Computed values

When O interstitial near the amorphous Al2O3/amorphous InGa3Zn2O8 interface (2.2 Å deep in amorphous InGa3Zn2O8 measured from interface 1, +2 state with 1 Al, 1 In and 1 Zn neighbours, -2 state with 2 Al, 1 Ga and 1 Zn neighbours) is calculated with TASK (remark: one site in one model; the glass itself may hold the carrier; includes a wider rearrangement of the stack; the defect moves or rebonds away from this site; not converged with the cell's size; the same calculation in HSE06 missed its lab check), the E(+2/0) − EV, with EV of amorphous InGa3Zn2O8 is 0.54 eV.
When O interstitial near the amorphous HfO2/amorphous InGa3Zn2O8 interface (0.2 Å deep in amorphous InGa3Zn2O8 measured from interface 1, 0 state with 1 Hf, 1 O and 1 Zn neighbours, -2 state with 1 Hf, 1 In and 1 Zn neighbours) is calculated with hybrid DFT (HSE06) (remark: one site in one model; the glass itself may hold the carrier; includes a wider rearrangement of the stack; the defect moves or rebonds away from this site; not converged with the cell's size; its depth differs with its charge; this method missed its lab check), the E(0/-2) − EV, with EV of amorphous InGa3Zn2O8 is 1.98 eV, the (0/-2) charge transition level below the CBM of amorphous InGa3Zn2O8 is 0.88 eV, the E(0/-2) − EV, with EV of amorphous HfO2 is 1.42 eV and the (0/-2) charge transition level below the CBM of amorphous HfO2 is 4.13 eV.